Q: What does r2SCAN+rVV10 give for the reaction Ge-H* + SiH3Cl → Ge-SiH3* + HCl on H/Ge(100)-(2×1) at one H per dimer atom (slab cell with a surface area of 1.28 nm²)?
A: The length of the new Si-Ge bond in the product is 2.37 Å.

Q: What does r2SCAN+rVV10 give for the reaction SiH4(g) → SiH3* + H* (dissociative adsorption) at the two atoms of one dimer (bare Ge and bare Ge) on clean 2-layer Ge/Si(001)-2×1 (lateral cell area of 2.36 nm²)?
A: The Si-Ge bond length of the newly formed bond in the product is 2.37 Å and the H-Ge bond length of the newly formed bond in the product is 1.54 Å.